Computed values

r²SCAN molecular dynamics predicts that a recoiling B atom in BN [F-43m] (bonded to 4 N, 184-atom cell at 0 K, kicked about 3° off [100], 53° from pointing at a bonded neighbour, on a line that passes 0.2 Å from the B atom 3.6 Å ahead) has a maximum PKA displacement at a recoil energy of 32.6 eV of 2.73 Å and a maximum PKA displacement at a recoil energy of 35.7 eV of 3.83 Å.